When V_O at a (100) 180° domain wall in tetragonal BaTiO₃ (with a and b clamped to SrTiO3, charge +2, defect at (0.5, 0, 0.5) of the non-polar parent's cell, one defect per 65 Å² of wall) is calculated with PBEsol on r²SCAN+rVV10 geometries (remark: not checked against measurements; uncorrected for its images' field, which can attract the wall), the binding energy to the wall (positive if they attract) is 0.005 eV and the size of its energy difference between the two domains is 0.000 eV.